## GaInSe₂ (space group P3m1), 2D sheet, 3 layers
r2SCAN+D3(BJ) results
remark: doubtful
electron affinity χ: 4.3 eV

## Ru₃Ir₂Cr (space group Amm2)
GGA-PBEsol results
volume: 13 Å³/atom

## SnCs₂Br₄I₂ (space group I4/mmm)
GGA-PBEsol results
modulus of rigidity (Hill average): 5.56 GPa
E_VRH: 14.26 GPa
elastic constant C11: 18.40 GPa
elastic constant C12: 5.32 GPa
elastic constant C13: 9.03 GPa
elastic constant C33: 14.71 GPa

## Mo₅W₄Zr (space group P4/mmm), (110) facet, 4.5 Å film
HSE06 hybrid DFT results
E_vac − EF: 4.5 eV

## PtTaHfS₆ (space group Cm)
r2SCAN+D3(BJ) results
D(E) averaged from about 0.4 eV below to about 0.4 eV above EF: 0.398 states/eV per atom

## Al₂Mg₆Sr (space group P4/mmm), neutral missing Mg atom (v_Mg) (site 1 of 3), 72-atom cell
WC results
D(E) averaged from about 0.4 eV below to about 0.4 eV above EF: 0.456 states/eV per atom

## Au₅LuY₂ (space group Amm2)
GGA-PBEsol results
remark: doubtful: the cell and its end members may not have kept one structure
E_mix (ref. Y₃Au₅ and Lu₃Au₅, both P6̄2m): -0.941 meV/atom

## MgCaSi₂P₄ (space group I4̄), (100) facet, 9.5 Å film
optB88-vdW results
ionization energy: 5.6 eV